Computed values

r2SCAN+rVV10 shifted to the HSE06 gap predicts that Cs₂CeS₂Cl₂ (space group #139) has a refractive index extrapolated to infinite wavelength of 2.13, a clamped-ion dielectric permittivity ε(∞) of 4.54, an index of refraction at 589 nm of 2.12, a long-wavelength birefringence of 0.442, a birefringence at 589 nm of 0.324 and an absorption threshold for vertical transitions at α = 1 μm⁻¹ of 1.50 eV. r2SCAN+U+rVV10 shifted to the HSE06 gap gives TlFeCl₅ (space group #2) a refractive index extrapolated to infinite wavelength of 1.92, a clamped-ion dielectric permittivity ε(∞) of 3.69, an index of refraction at 589 nm of 2.03, a long-wavelength birefringence of 0.172, a birefringence at 589 nm of 0.234 and an Abbe coefficient of 8.9. r2SCAN+rVV10 shifted to the HSE06 gap gives C₁₅H₁₁N₅O (space group #2) a refractive index extrapolated to infinite wavelength of 1.89, a clamped-ion dielectric permittivity ε(∞) of 3.57, an index of refraction at 589 nm of 1.98, a long-wavelength birefringence of 0.428, a birefringence at 589 nm of 0.546 and an Abbe coefficient of 9.6. r2SCAN+U+rVV10 shifted to the HSE06 gap gives Ca₂MnCl₆ (space group #58) a refractive index extrapolated to infinite wavelength of 1.71, a clamped-ion dielectric permittivity ε(∞) of 2.92, an index of refraction at 589 nm of 1.73, a long-wavelength birefringence of 0.024, a birefringence at 589 nm of 0.026 and an Abbe coefficient of 44. r2SCAN+U+rVV10 shifted to the HSE06 gap gives C3H7NNiO7 (space group P212121) a refractive index extrapolated to infinite wavelength of 1.57, a clamped-ion dielectric permittivity ε(∞) of 2.45, an index of refraction at 589 nm of 1.58, a long-wavelength birefringence of 0.063, a birefringence at 589 nm of 0.067 and an Abbe coefficient of 52. r2SCAN+rVV10 shifted to the HSE06 gap predicts that C₁₁H₁₉NO₄ (space group #1) has a refractive index extrapolated to infinite wavelength of 1.58, a clamped-ion dielectric permittivity ε(∞) of 2.48, an index of refraction at 589 nm of 1.59, a long-wavelength birefringence of 0.091, a birefringence at 589 nm of 0.096 and an Abbe coefficient of 64. r2SCAN shifted to the HSE06 gap + spin-orbit coupling gives Rb2Pb2Se2S (space group C2/m) a refractive index extrapolated to infinite wavelength of 2.61, a clamped-ion dielectric permittivity ε(∞) of 6.80, an index of refraction at 589 nm of 3.01, a long-wavelength birefringence of 0.636, a birefringence at 589 nm of 1.156 and an absorption threshold for vertical transitions at α = 1 μm⁻¹ of 1.52 eV. r2SCAN shifted to the HSE06 gap predicts that Rb3PaU2O9 (space group P-3m1) has a refractive index extrapolated to infinite wavelength of 1.96, a clamped-ion dielectric permittivity ε(∞) of 3.84, an index of refraction at 589 nm of 2.00, a long-wavelength birefringence of 0.000, a birefringence at 589 nm of 0.000 and an Abbe coefficient of 37. r2SCAN+rVV10 shifted to the HSE06 gap predicts that Rb₅LiO₂Se (space group #123) has a refractive index extrapolated to infinite wavelength of 1.75, a clamped-ion dielectric permittivity ε(∞) of 3.05, an index of refraction at 589 nm of 1.85, a long-wavelength birefringence of 0.015, a birefringence at 589 nm of 0.032 and an absorption threshold for vertical transitions at α = 1 μm⁻¹ of 2.39 eV. r2SCAN shifted to the HSE06 gap gives Pt(PO₄)(OH) (space group #2) a refractive index extrapolated to infinite wavelength of 2.09, a clamped-ion dielectric permittivity ε(∞) of 4.37, an index of refraction at 589 nm of 2.17, a long-wavelength birefringence of 0.084, a birefringence at 589 nm of 0.109 and an Abbe coefficient of 16. r2SCAN shifted to the HSE06 gap gives HfZr₂Au₄Sn₄ (space group #121) a refractive index extrapolated to infinite wavelength of 4.38, a clamped-ion dielectric permittivity ε(∞) of 19.1, an index of refraction at 589 nm of 5.01, a long-wavelength birefringence of 0.006, a birefringence at 589 nm of 0.951 and an absorption threshold for vertical transitions at α = 1 μm⁻¹ of 1.18 eV. r2SCAN+rVV10 shifted to the HSE06 gap predicts that Ba₃Se₂S (space group #15) has a refractive index extrapolated to infinite wavelength of 2.16, a clamped-ion dielectric permittivity ε(∞) of 4.66, an index of refraction at 589 nm of 2.28, a long-wavelength birefringence of 0.001, a birefringence at 589 nm of 0.001 and an Abbe coefficient of 12.